Calculated properties

rev-vdW-DF2 predicts that molybdenum diphosphide [Cmc21] has a density of states within about 0.2 eV of the Fermi level of 0.173 states/eV per atom.
r2SCAN meta-GGA predicts that AgGa2Pt2Sc [P-3m1] has a density of 11.44 g/cm³, a mean distance to the nearest neighbour of 2.656 Å, a lattice constant a of 4.375 Å, a lattice constant c of 5.979 Å and a mean distance from the Ag site to its 14 nearest neighbours of 2.909 Å.
DFT-LDA gives rhombohedral sulfur [R-3] a calculated smallest direct gap of 2.170 eV.
PET-OMat-S (machine-learned potential) gives magnesium chromite [Fd-3m] (remark: not the ground state) a longitudinal speed of sound in a polycrystal of 8.174 km/s, a transverse speed of sound in a polycrystal of 4.484 km/s and an elastic Debye temperature of 670.9 K.
PET-OMat-S (machine-learned potential) predicts that Mo2PtSi2 [C2/m] has a volume of 15 Å³ per atom.
GLLB-SC predicts that HgPbSe2 [Pmc21] has a calculated band gap of 1.9 eV.
HSE06 hybrid DFT predicts that SrRuTeO6 [P312] (-1.5% biaxial strain in the (0001) plane) has a strain normal to the (0001) plane of 1.464 %.
WC gives alpha-tantalum a density of states within about 0.2 eV of the Fermi level of 1.335 states/eV per atom and a mean Fermi velocity of 6.066 10⁵ m/s.
optB88-vdW gives C20H28Br2O4 [P21/c] (at 2 GPa) a calculated band gap of 3.7 eV.
DFT (PBEsol) predicts that Pt4Ag3 [R3] has a volume of 16 Å³ per atom.
HSE06 hybrid DFT predicts that O7Sb2Zn2 [C2/m] (+2.4% uniaxial strain along [001]) has a longest distance from Sb to its first shell of neighbours of 2.009 Å and a mean transverse strain of -0.746 %.
HSE06+D3 gives C7H6N4Te3 [P-1] (remark: doubtful: two programs disagree under rVV10) a hole mass (harmonic mean over directions) of 1.604 m_e.
HSEsol predicts that Fe2I2O4Sr3 [I4/mmm] has a net magnetic moment of 0.7 μB per atom.
r2SCAN meta-GGA predicts that Hf3NbRu3Co [Amm2] (on the lattice of Ti3NbRu3Co) has a density of states within about 0.2 eV of the Fermi level of 0.690 states/eV per atom.
MACE-MPA-0 (machine-learned potential) gives Hf4Zr2FeAs2 [Amm2] (-3% uniaxial strain along [010], other dimensions held) an energy relative to the unstrained cell of 12.81 meV/atom and a uniaxial stress, positive in tension of -7.410 GPa.
r2SCAN meta-GGA predicts that Al2Sc [P6/mmm] has a density of states within about 0.2 eV of the Fermi level of 0.364 states/eV per atom and a mean Fermi velocity of 5.850 10⁵ m/s.